trigonal Sn3TaS7Se in P3m1, no. 156, antimony replacing tantalum, substituted fraction x = 1/4 by HSE06+D3(BJ) (remark: doubtful: it includes the strain energy of another functional's geometry) -> substitution energy 1.72 eV
hexagonal AgAuSr in P-6m2, no. 187 by GGA-PBEsol -> density of states within about 0.2 eV of the Fermi level 0.314 states/eV per atom, mean Fermi velocity 8.209 10⁵ m/s, shear modulus (Hill average) 19.87 GPa, Young's modulus (Hill average) 52.89 GPa, elastic constant C11 105.8 GPa, elastic constant C12 71.29 GPa
orthorhombic Li2KAs in Pmmn, no. 59, (100) face, t_film = 8.9 Å by PBEsol+D3(BJ) -> electron affinity 2.73 eV
rhombohedral ordered Mg0.4Zn0.6Se0.8Te0.2 in R3m, no. 160, (11-20) face, t_film = 4.1 Å by r²SCAN -> surface energy 0.30 J/m²
NaSr3Sb2H in Immm, (100) surface, 4.7 Å film by PET-MAD-S 1.6 (machine-learned potential) -> surface energy 0.63 J/m²
V2FeGa in Ama2 by HSE -> calculated band gap 0.00 eV
monoclinic ordered Cs0.5Rb0.5ScS2 in Pm, no. 6 by HISS (remark: doubtful: it includes the strain energy of another functional's geometry) -> energy of mixing from CsScS2 and RbScS2 in the R3m structure 5.181 meV/atom
cubic InZnPt in F-43m, no. 216, (110) face, t_film = 4.3 Å by HSE12s+SOC -> work function 4.41 eV
cubic GaCoRuTa in F-43m, no. 216, neutral antisite ruthenium on the cobalt sublattice, calculated in a cell of 32 atoms by GGA-PBEsol -> mean outward shift of the defect site's first shell of neighbours 0.031 Å, largest shift of a host atom 0.037 Å
NiAs-type AlP in P63/mmc by vdW-DF3-opt2 -> density of states within about 0.4 eV of the Fermi level 0.194 states/eV per atom
ScInGa2N4 in C2/m, Cd substituting for Ga, 1 in 8 by r2SCAN+rVV10 -> calculated widest gap near the Fermi level 1.829 eV, calculated gap between filled and empty levels 0.000 eV
monoclinic Ge6S3SeTe2 in Pm, no. 6, neutral missing selenium atom, calculated in a cell of 48 atoms by GGA-PBEsol -> mean outward shift of the defect site's first shell of neighbours -0.269 Å, largest shift of a host atom 1.323 Å
trigonal Sn5Ge4Si3 in P3m1, no. 156, manganese replacing silicon (next to 3 Ge and 1 Sn), substituted fraction x = 1/9 by MACE-MPA-0 (machine-learned potential) -> substitution energy 0.80 eV
La2TaNbO8 in C2, As substituting for O (site 1 of 4), 1 in 16 by SCAN -> net spin moment of the cell 1 μB, largest spin moment on one atom 0.364 μB
MgHf2Ni9 in C2/m by GGA-PBEsol -> density of states within about 0.4 eV of the Fermi level 1.054 states/eV per atom, spin polarisation near the Fermi level -5.88 %, largest spin moment on one atom 0.108 μB
tetragonal uranium diarsenide in P4/nmm, no. 129, (100) face, t_film = 7.8 Å by GGA-PBEsol -> density of states within about 0.2 eV of the Fermi level 1.765 states/eV per atom, spin polarisation near the Fermi level 82.32 %, largest spin moment on one atom 1.383 μB
SrCaY4S8 in R3m, neutral Sr-on-Y antisite (6-fold site), 28-atom cell, from the pure elements by r2SCAN+rVV10 -> defect formation energy 2.83 eV
hexagonal NiGdP in P63/mmc, no. 194 by r²SCAN -> density of states within about 0.4 eV of the Fermi level 0.373 states/eV per atom, spin polarisation near the Fermi level 30.26 %, largest spin moment on one atom 6.856 μB
hexagonal CuAgZr in P-6m2, no. 187, niobium replacing zirconium, substituted fraction x = 1/12 by SG4 -> density of states within about 0.4 eV of the Fermi level 0.620 states/eV per atom
tetragonal ZnAu2Pt in I-4m2, no. 119 by HSE -> density of states within about 0.4 eV of the Fermi level 0.208 states/eV per atom
monoclinic SnLa2CaN in P2/m, no. 10, sulfur replacing nitrogen, substituted fraction x = 1/6 by HSE -> density of states within about 0.4 eV of the Fermi level 0.429 states/eV per atom
trigonal Al3In3P4As2 in P3m1, no. 156, neutral missing phosphorus atom (site 3 of 4), calculated in a cell of 36 atoms by r²SCAN -> largest spin moment on one atom 0.100 μB
orthorhombic CoCrP in Pnma, no. 62, (001) face, t_film = 13.1 Å by PET-OMat-S (machine-learned potential) -> surface energy 2.24 J/m²
tetragonal ordered Ba0.5Sr0.5La4Mg in I4/mmm, no. 139 by SevenNet-l3i5 (machine-learned potential) -> volume 37.4 Å³ per atom
orthorhombic SnCu2Te3 in Imm2, no. 44, (010) face, t_film = 6.4 Å by DFT-LDA -> density of states within about 0.2 eV of the Fermi level 0.166 states/eV per atom
tetragonal Li2KF3 in I4/mmm, no. 139 by GGA-PBEsol -> energy of formation -2.86 eV per atom
cubic UGe3 in Pm-3m, no. 221, (111) face, t_film = 9.6 Å by PBEsol+SOC -> calculated band gap 0.00 eV [lab value: bulk UGe3 (Pm-3m): band gap 0 eV (a metal, no gap)]
PtZn4Ag4 in Cm by r²SCAN (remark: doubtful: the cell and its end members may not have kept one structure) -> energy of mixing from PtZn8 and PtAg8 in the I4/mmm structure -31.13 meV/atom
CaLa2Cu3 in P4/mmm by TM (remark: doubtful: it includes the strain energy of another functional's geometry) -> energy of formation 0.02 eV per atom
Co3Si7 in Im-3m, Ge substituting for Si (4-fold site), 1 in 28 by r2SCAN0 (remark: doubtful) -> calculated widest gap near the Fermi level 1.208 eV, calculated gap between filled and empty levels 1.208 eV
tetragonal Mo3VTa8 in I4mm, no. 107 by HISS -> density of states within about 0.4 eV of the Fermi level 0.801 states/eV per atom, energy of mixing from Ta2Mo and Ta2V in the P4/mmm structure 2.101 meV/atom
tetragonal ordered Zr0.5Ti0.5CuSi2 in P4mm, no. 99, neutral missing silicon atom (next to 4 Si, 2 Ti and 2 Zr), calculated in a cell of 32 atoms by HSE -> density of states within about 0.4 eV of the Fermi level 0.344 states/eV per atom